{"compound": "trigonal ordered TaWS3.5Se0.5", "space_group": "P3m1, trigonal", "method": "rVV10", "formation energy [eV/atom]": -1.0}
{"compound": "NaLiSrBr4", "space_group": "Cm", "method": "optB88-vdW", "formation energy [eV/atom]": -2.2}
{"compound": "tetragonal Mg6AgZn", "space_group": "I4/mmm, tetragonal", "method": "PET-OMat-S (machine-learned potential)", "formation energy [eV/atom]": -0.1}
{"compound": "rhombohedral BaPbF6", "space_group": "R-3, rhombohedral", "method": "BLYP", "remark": "doubtful: it includes the strain energy of another functional's geometry", "formation energy [eV/atom]": -2.8}